Within HISS, a (110)-oriented surface of Fe$_5$GaAl$_4$ in P4/mmm (film 8.1 angstroms in thickness) is found to have a net magnetic moment μ of 1.3 Bohr magnetons per atom.
Within DFT-r2SCAN, Ca substituting for Ba in Ba2Sr2Zn in I4/mmm (25% Ca) is found to have a lattice parameter a of 4.110 Å, a unit-cell edge length c of 27.38 Å, an average distance from the dopant site to its 13 nearest neighbors of 3.924 Å and a relative variation of the volume per atom of -5.362 %.